DFT results

Br substituting for one Si atom at a depth of 4.1 Å in Si-terminated NbSi2(10-12) by rev-vdW-DF2 (remark: this method missed its lab check on pure metals) → substitution energy (Br taken from gaseous HBr minus ½ H2, Si returned to solid Si) 2.67 eV
reaction AlH(CH3)2Cl* + Ti(CH3)Cl2* → Ti(CH3)2Cl2* + AlH(CH3)Cl* on the Al-terminated Al3Ti(110) surface by r²SCAN+rVV10//rev-vdW-DF2 (remark: this method puts whole depositions too far uphill; may include the slab's own magnetism) → reaction energy (each species adsorbed separately) -0.27 eV
the gas-phase dissociative electron attachment e⁻ + GeMe3(NHMe) → GeMe3⁻ + NHMe by r²SCAN-D4//ωB97X-D3(BJ) (remark: not checked against measurements) → thermochemical threshold energy at 0 K 2.08 eV
amorphous HfO2 with 6.7 OH/nm², reaction Hthd → thd* + H* (by O-H scission; Hthd = 2,2,6,6-tetramethyl-3,5-heptanedione (enol)), lateral cell area 2.39 nm², under 10 Pa of gas by transition-state theory on HSE06-D3(BJ)//r²SCAN+rVV10 (remark: r2SCAN+rVV10 missed its lab check on sticking probabilities; a lower path may exist; an unconfirmed saddle; one patch of a glass that a learned potential made; other bonds change too; with estimated vibrations) → log10 of the rate constant of the reaction from the adsorbed state in s⁻¹ (250 °C) 12.7
Ge substituting for one Al atom in the outermost atomic layer of Al-terminated NiAl(100) by BEEF-vdW on rescaled rev-vdW-DF2 geometries (remark: the same calculation in rev-vdW-DF2 missed its lab check on pure metals) → segregation energy (from the like site 5.7 Å deep, negative if this site is favored) -1.12 eV
amorphous In-Ga-Zn oxide (In:Ga:Zn = 2:1:2), O atom (neighbours Zn at 2.03 Å (which has 4 O), In at 2.09 Å (5 O), In at 2.12 Å (5 O), In at 2.34 Å (6 O); 2.43 Å from the defect) at an O vacancy (charge +2; the missing O was bonded to 2 In and 2 Zn; nearest metals In at 2.4 Å, Zn at 2.7 Å, In at 2.8 Å, Zn at 3.2 Å and In at 3.6 Å) by r²SCAN (remark: such values missed their lab check; a learned potential made the glass; includes a lasting rearrangement of the glass) → quadrupole coupling C_Q of ¹⁷O 2.59 MHz, field-gradient asymmetry η 0.77
the gas-phase dissociation SeH(NCO)⁻ → Se(NCO) + H⁻ by ωB97M-V//ωB97X-D3(BJ) (remark: not checked against measurements) → dissociation energy at 0 K 3.73 eV
N/Cu(110) with 11.2 N atoms nm⁻² adsorbed on the originally clean surface, simulation cell with a 0.72 nm² cross-section parallel to the surface by r²SCAN+rVV10 (remark: a rebuilt layer, which a real surface needn't reach) → mean Bader charge (added N bonded to 6 Cu, with at least one of those over 0.6 Å above it) -1.33 e, mean N-Cu bond length (added N bonded to 6 Cu, with at least one of those over 0.6 Å above it) 1.907 Å